Computed values

When a C atom (bonded to H and 2 C; one of 3 alike) of intact adsorbed pyridine on bare NiAl (110) substrate (coverage 1.08 per nm²) is calculated with r2SCAN ΔSCF on r2SCAN+rVV10 geometries (remark: not checked against measurements), the initial-state part of the C 1s shift (relative to C bonded to H and 2 C in gaseous pyridine, a mean over 3 such atoms, after adding the adsorbate-free surface's work function) is 1.74 eV.